S substituting for Rh at the coincidence interface of RhAl(110) with O-terminated α-quartz SiO2(0001), one solute atom per 1.25 nm², matched at 10:6 surface cells, rotated by 0°, SiO2 strained by 0.9% and -1.1%
functional: RPBE
remark: not checked against measurements; an idealized interface, with no sites tried inside the SiO2; the partner has distorted
segregation energy at the most stable site, relative to a substitutional site in bulk RhAl (negative = favorable segregation): -5.16 eV